Calculated properties

* amorphous Ga-Zn oxide (Ga:Zn = 1:2), O atom (bonded to 1 Ga and 2 Zn; 1.97 Å from the defect) at interstitial H (charge -1; as a hydroxyl; nearest metals Zn at 2.4 Å, Zn at 2.4 Å, Ga at 2.5 Å, Zn at 2.9 Å and Zn at 3.1 Å): HSE06 on r²SCAN geometries (remark: such values missed their lab check; a learned potential made the glass; metals trap two of the electrons, and in HSE06 such forms are almost never as stable as charge +1; includes a lasting rearrangement of the glass) ¹⁷O quadrupolar coupling constant C_Q 4.00 MHz
* amorphous In-Ga-Zn oxide (In:Ga:Zn = 2:3:1), O atom (bonded to 2 In and 1 Ga; to 2 In, 1 Ga and 1 Zn without the defect; 3.23 Å from the defect) at an O vacancy with one H 3.4 Å away (charge -1; as H on metal; the missing O was bonded to 2 In, 1 Ga and 1 Zn; the metals nearest to the vacant site are In at 1.5 Å, In at 1.8 Å, In at 2.6 Å, In at 2.8 Å and Ga at 3.4 Å): r2SCAN meta-GGA (remark: such values missed their lab check; a learned potential made the glass; metals trap two of the electrons, and in HSE06 such forms are almost never as stable as charge +1) ¹⁷O quadrupolar coupling constant C_Q 4.16 MHz, asymmetry η_Q of the quadrupole coupling tensor 0.72
* amorphous oxide of Ga and Zn in the atomic ratio 1:1, O atom (bonded to 2 Ga and 2 Zn; to 1 Ga and 2 Zn without the defect; 1.67 Å from the defect) at an O vacancy holding one H (charge +1; as H on metal; the missing O was bonded to 2 Ga and 1 Zn; nearest metals Ga at 1.6 Å, Ga at 2.0 Å, Zn at 2.5 Å, Zn at 3.1 Å and Zn at 3.3 Å): HSE06 on r²SCAN geometries (remark: such values missed their lab check; a learned potential made the glass) ¹⁷O quadrupolar coupling constant C_Q 1.95 MHz
* In-Ga-Zn oxide (amorphous, 1:3:6 metal atomic ratio), O atom (bonded to 1 In, 1 Ga and 1 Zn at 1.85 to 2.13 Å), pristine structure from quench run 7: LAK on r²SCAN geometries (remark: such values missed their lab check; a learned potential made the glass) ¹⁷O quadrupolar coupling constant C_Q 3.03 MHz
* amorphous In-Ga oxide (In:Ga = 1:2), O atom (bonded to 1 In and 2 Ga; 2.74 Å from the defect) at interstitial H (charge -1; as H on metal; nearest metals Ga at 1.7 Å, In at 1.9 Å, In at 2.4 Å, Ga at 2.9 Å and Ga at 3.4 Å): LAK on r²SCAN geometries (remark: such values missed their lab check; a learned potential made the glass; usually not the lowest form at this charge) ¹⁷O quadrupolar coupling constant C_Q 5.14 MHz
* amorphous In-Ga-Zn oxide (In:Ga:Zn = 3:1:1), O atom (bonded to 2 In and 1 Ga at 1.82 to 2.33 Å), defect-free, quenched sample 5: LAK on r²SCAN geometries (remark: such values missed their lab check; a learned potential made the glass) ¹⁷O quadrupolar coupling constant C_Q 5.01 MHz
* amorphous oxide of Ga and Zn in the atomic ratio 5:1, O atom (bonded to 3 Ga; 2.70 Å from the defect) at an O vacancy (charge 0; the missing O was bonded to 3 Ga; nearest metals Ga at 1.4 Å, Ga at 1.6 Å, Ga at 2.6 Å, Ga at 3.3 Å and Ga at 3.3 Å): LAK on r²SCAN geometries (remark: such values missed their lab check; a learned potential made the glass; includes a lasting rearrangement of the glass) ¹⁷O quadrupolar coupling constant C_Q 3.67 MHz
* amorphous In-Zn oxide (In:Zn = 2:1), O atom (of a hydroxyl; neighbours In at 2.07 Å (which has 5 O), In at 2.15 Å (6 O); H at 0.989 Å; 0.99 Å from the defect) at interstitial H (charge +1; as a hydroxyl; nearest metals Zn at 2.4 Å, In at 2.6 Å, In at 2.7 Å, In at 2.7 Å and Zn at 3.0 Å): r2SCAN meta-GGA (remark: such values missed their lab check; a learned potential made the glass; includes a lasting rearrangement of the glass; the sign means little, as η is near 1) ¹⁷O quadrupolar coupling constant C_Q 6.04 MHz, asymmetry η_Q of the quadrupole coupling tensor 0.85
* In-Ga-Zn oxide (amorphous, 10:1:1 metal atomic ratio), O atom (bonded to 2 In and 1 Ga; 3.06 Å from the defect) at an O vacancy holding two H (charge 0; as two H on metals; the missing O was bonded to 3 In and 1 Ga; nearest metals Ga at 1.8 Å, In at 2.3 Å, In at 2.4 Å, In at 2.5 Å and In at 3.6 Å): HSE06 on r²SCAN geometries (remark: such values missed their lab check; a learned potential made the glass; includes a lasting rearrangement of the glass) ¹⁷O quadrupolar coupling constant C_Q 4.93 MHz
* amorphous Ga₂O₃ (a-Ga₂O₃), O atom (bonded to 3 Ga at 1.87 to 1.91 Å) (the higher in coupling of 2 such), pristine structure from quench run 7: LAK on r²SCAN geometries (remark: such values missed their lab check; a learned potential made the glass) ¹⁷O quadrupolar coupling constant C_Q 6.72 MHz
* In-Ga-Zn oxide (amorphous, 1:1:2 metal atomic ratio), O atom (bonded to 1 In, 1 Ga and 1 Zn; 3.14 Å from the defect) at an O vacancy (charge 0; the missing O was bonded to 2 In and 1 Ga; nearest metals Ga at 1.5 Å, In at 1.7 Å, In at 2.2 Å, Ga at 3.3 Å and Ga at 3.5 Å): HSE06 on r²SCAN geometries (remark: such values missed their lab check; a learned potential made the glass) ¹⁷O quadrupolar coupling constant C_Q 5.39 MHz
* amorphous In-Ga-Zn oxide (In:Ga:Zn = 1:4:1), O atom (neighbours Ga at 1.81 Å (which has 4 O), Zn at 1.92 Å (4 O), Zn at 1.97 Å (4 O); 2.63 Å from the defect) at an O vacancy (charge +2; the missing O was bonded to 2 Ga and 2 Zn; nearest metals Ga at 2.0 Å, Zn at 2.4 Å, Ga at 2.8 Å, Zn at 2.9 Å and Zn at 3.3 Å): LAK on r²SCAN geometries (remark: such values missed their lab check; a learned potential made the glass; the sign means little, as η is near 1) ¹⁷O quadrupolar coupling constant C_Q -2.96 MHz, asymmetry η_Q of the quadrupole coupling tensor 0.78